Within r2SCAN+rVV10, the (001) surface of Co2Ge (P4/nmm) (17.5 Å film) is found to have a work function of 4.62 eV. Within PBEsol, Ca2YAg (P4mm) is found to have a bulk modulus of 31 GPa. GaCo5B2 (Immm) was studied in PBEsol, where its density of states within about 0.4 eV of the Fermi level equals 0.921 states/eV per atom, its spin polarisation near the Fermi level equals -35.79 %, its shear modulus (Hill average) equals 98.64 GPa, its Young's modulus (Hill average) equals 260.2 GPa, its largest spin moment on one atom equals 1.450 μB and its Poisson's ratio (Hill average) equals 0.319. Within HSE06, the (100) surface of MnFe2Pt (I4/mmm) (5.4 Å film) (remark: not the ground state) is found to have a work function of 4.22 eV.